crystal  symmetry  functional  result
trigonal ZrCrAs2  P-3m1, #164  r²SCAN + spin-orbit coupling  magnetic anisotropy constant 0.28 MJ/m³; magnetic anisotropy energy 0.13 meV per magnetic atom
half-Heusler ZrNiSb  -  r2SCAN  absorption of a small sphere in water (400 to 700 nm) 6.4 μm²/μm³; absorption of a small sphere in water (700 to 1350 nm) 9.8 μm²/μm³
CaMg3Pd4  P4/mmm  r2SCAN  states at the Fermi level 0.33 per eV per atom
EuMgPb  Pnma  r2SCAN  nearest neighbours (Mg–Pb) 2.96 Å; nearest neighbours (Eu–Pb) 3.38 Å
NiSbSe  P213  r2SCAN  wavelength (dip in reflectance) 570 nm; reflectance (dip in reflectance) 46 %
Ru2Al  Cmcm  r2SCAN  volume 13.4 Å³ per atom
hexagonal LaGaSi  P63/mmc, #194  r2SCAN  nearest neighbours (Ga–Si) 2.41 Å; nearest neighbours (La–Ga) 3.24 Å; nearest neighbours (La–Si) 3.25 Å
AlTa7N8  Fm-3m  r2SCAN  interband ε2 (3 eV) 5.6; interband ε2 (5 eV) 3.8
orthorhombic Sc6Ni18Ge11  Immm, #71  r2SCAN  electrons per atom (filled shells, Ge 4p) 3.2; band centre from the Fermi level (filled shells, Ge 4p) -4.24 eV
tetragonal Mg4In15Sn  P4/mmm, #123  r2SCAN  interband ε2 (3 eV) 4.4; interband ε2 (5 eV) 0.92
SrAu2SiTe4  I222  r²SCAN + spin-orbit coupling  valence spin splitting 35 meV; valence spin splitting coefficient α 0.56 eV Å; conduction spin splitting 0.00 meV; conduction spin splitting coefficient α 0.11 eV Å
NaGdTe2  R-3m  HSE06  computed least direct gap 1.97 eV; computed band gap with spin-orbit coupling 1.55 eV
rhombohedral AcRhBr  R-3m, #166  HSE06  computed band gap with spin-orbit coupling 0.00 eV
monoclinic TiTa5C3  C2/m, #12  r2SCAN  reflectance (450 nm) 48 %; reflectance (550 nm) 48 %; reflectance (633 nm) 49 %; reflectance (650 nm) 49 %
orthorhombic Sr2BiTe  Cmcm, #63  r²SCAN+rVV10  colour CIELAB (L*) 62; colour CIELAB (a*) -1; colour CIELAB (b*) -3; colour CIELAB (C*) 3
InS  P63/mmc  r²SCAN+rVV10 shifted to the HSE06 gap  computed onset above band gap 0.08 eV; onset of direct absorption at 10 per μm 3.41 eV; direct absorption at 589 nm 2.1 per μm; efficiency of an ideal solar cell 0.5 μm thick by direct absorption 24.5 %
tetragonal Ba2Au4In3Ga  P-4m2, #115  r2SCAN  absorption of a small sphere in water (400 to 700 nm) 26 μm²/μm³; absorption of a small sphere in water (700 to 1350 nm) 4.7 μm²/μm³
monoclinic Y2MgPdO6  P21/c, #14  r2SCAN  elastic constant (C46) -3.0 GPa
monoclinic PtGeTe4  C2/m, #12  r²SCAN+rVV10  colour CIELAB (L*) 85; colour CIELAB (a*) 0.00; colour CIELAB (b*) 2; colour CIELAB (C*) 2
tetragonal LaRhPdGe2  P4/nmm, #129  r2SCAN  resistivity times mean free path along worst axis 70.6 ×10⁻¹⁶ Ω m²
trigonal CoU2O6  P321, #150  HSE06  computed band gap 3.59 eV
rhombohedral Zr2V3Mn  R-3m, #166  r2SCAN  reflectance (450 nm) 55 %; reflectance (550 nm) 60 %; reflectance (633 nm) 65 %; reflectance (650 nm) 65 %
orthorhombic AgZnAl14  Amm2, #38  r2SCAN  plasma frequency 7.65 eV; rms Fermi velocity 9.87 ×10⁵ m/s; resistivity times mean free path 8.84 ×10⁻¹⁶ Ω m²; lowest plasma frequency 7.25 eV; highest plasma frequency 7.98 eV; resistivity times mean free path along best axis 8.39 ×10⁻¹⁶ Ω m²
CaPtP2  P2/m  r2SCAN  mean Bader charge (Ca) 1.46 e; mean Bader charge (Pt) -0.57 e; mean Bader charge (P) -0.44 e
cubic YNi4Au  F-43m, #216  r2SCAN  sizes of spin moments (with spin-orbit coupling, Ni) 0.38 μB; net spin moment (with spin-orbit coupling) 1.24 μB per formula unit
hexagonal Y6FeGe2  P-62m, #189  r2SCAN  electrons per atom (filled shells, Y 4d) 2.0; band centre from the Fermi level (filled shells, Y 4d) -1.50 eV; electrons per atom (filled shells, Fe 3d) 6.6; band centre from the Fermi level (filled shells, Fe 3d) -2.67 eV; electrons per atom (filled shells, Ge 4s) 1.4; band centre from the Fermi level (filled shells, Ge 4s) -8.25 eV
MnFe3Ga  P21/m  r2SCAN  elastic constant (C44) 35.4 GPa; elastic constant (C55) 72.4 GPa; elastic constant (C66) 88.2 GPa; elastic constant (C15) -58.8 GPa; elastic constant (C25) 33.7 GPa; elastic constant (C35) 21.0 GPa
orthorhombic CsFe(HPO4)F2  C2221, #20  r²SCAN+U shifted to the HSE06 gap  refractive index at 589 nm (along a) 1.64; refractive index at 589 nm (along b) 1.62; refractive index at 589 nm (along c) 1.65
orthorhombic TlRa2LaCu2O7  Pmm2, #25  r2SCAN  nearest neighbours (Cu–O) 1.97 Å; nearest neighbours (Tl–O) 2.11 Å; nearest neighbours (La–O) 2.52 Å; nearest neighbours (Ra–O) 2.71 Å
full-Heusler Ni2TiIn  -  r2SCAN  colour CIELAB (L*) 75; colour CIELAB (a*) 7; colour CIELAB (b*) -5; colour CIELAB (C*) 9
monoclinic C6H8KNO4  C2/c, #15  r²SCAN+rVV10  formation energy -0.41 eV per atom
hexagonal Ti4SbAsN2  P-6m2, #187  r2SCAN  electrons per atom (filled shells, As 4s) 1.6; band centre from the Fermi level (filled shells, As 4s) -11.54 eV; electrons per atom (filled shells, As 4p) 3.7; band centre from the Fermi level (filled shells, As 4p) -3.52 eV; electrons per atom (filled shells, N 2p) 4.2; band centre from the Fermi level (filled shells, N 2p) -5.40 eV